formula, space group, system, method, calculated bandgap [eV]
diberyllium carbide, #225, at a pressure of 10 GPa, GW (G0W0@PBE), 2.00